Calculated properties

| Compound | Space group | System | Functional | Remark | Result |
|---|---|---|---|---|---|
| SrAuSi | No. 187 | - | HSE06 | doubtful: it includes the strain energy of another functional's geometry | energy of formation -0.60 eV/atom |
| LaFI₂ | - | freestanding sheet, two monolayers stacked with a 180° twist, iodine above lanthanum | TASK | - | ionization energy 6.96 eV |
| CoAgPtNiAl₄ | No. 25 | 2/2 superlattice | HSE06 | doubtful: it includes the strain energy of another functional's geometry | energy of formation -0.56 eV/atom |
| Zr3Ti3Sn2 | P-3m1 | 2 + 2 superlattice | MACE-MPA-0 (machine-learned potential) | - | volume 20.1 Å³/atom |